Computed values

compound	space group	system	functional	remark	result
Ir$_{6}$CoGa$_{5}$	Immm	(001) facet, slab thickness = 19.1 Å	DFT (PBEsol)	-	total magnetic moment per atom 0.18 μB per atom
LaCu$_{2}$Zn$_{2}$	I4/mmm	neutral Zn$_{\mathrm{La}}$ center, 25-atom host supercell	r2SCAN+D3(BJ)	-	mean density of states in a window of roughly ±0.4 eV centred on E$_{F}$ 0.532 states/eV per atom
RuCo$_{2}$Ni	R3m	(11$\bar{2}$0) facet, slab thickness = 7.6 Å	r2SCAN meta-GGA	-	total magnetic moment per atom 1.38 μB per atom
Ti$_{2}$MoSi$_{2}$	P4/mbm	neutral V$_{\mathrm{Mo}}$ center, 40-atom host supercell	r2SCAN meta-GGA	-	mean density of states in a window of roughly ±0.4 eV centred on E$_{F}$ 0.478 states/eV per atom
Gd$_{2}$Pd$_{4}$SiGe$_{3}$	Amm2	-	SevenNet-0 (machine-learned potential)	-	bulk elastic modulus 112 GPa
FeCo2Al4	I4/mmm	-	r2SCAN-L	-	mean density of states in a window of roughly ±0.4 eV centred on E$_{F}$ 0.406 states/eV per atom; spin polarisation near the Fermi level 10.81 %; maximum spin magnetic moment on a single atom 0.573 μB
Y$_{2}$ZrAs$_{3}$	I4/mmm	(100) facet, slab thickness = 8.0 Å	DFT-LDA	doubtful: it includes the strain energy of another functional's geometry	surface energy σ 1.52 J/m^2
xenotime-type scandium arsenate	-	(110) facet, slab thickness = 4.8 Å	r2SCAN meta-GGA	-	calculated band gap 3.99 eV